First-principles data

* tetragonal Cd2GeSiP4 in I-4: hybrid DFT (HSE06) total magnetic moment per atom 0.0 Bohr magnetons per atom
* tetragonal Al4CoSc2Ge2 in I4/mmm: DFT (r2SCAN) total magnetic moment per atom 0.0 Bohr magnetons per atom
* orthorhombic Ir5Sc6Li in Immm: DFT (r2SCAN) total magnetic moment per atom 0.0 Bohr magnetons per atom
* cubic CrBe7Cd24Se32 in P-43m: r2SCAN+rVV10 (remark: the magnetic order is undecided) total magnetic moment per atom 0.1 Bohr magnetons per atom
* monoclinic Tc2P3 in C2/m: DFT (r2SCAN) total magnetic moment per atom 0.0 Bohr magnetons per atom
* CaSb4Te7 in P-3m1: optB86b-vdW total magnetic moment per atom 0.0 Bohr magnetons per atom
* chalcopyrite beryllium silicon nitride: DFT (r2SCAN) total magnetic moment per atom 0.0 Bohr magnetons per atom
* tetragonal GaCd2AgS4 in I-42m: r2SCAN+rVV10 total magnetic moment per atom 0.0 Bohr magnetons per atom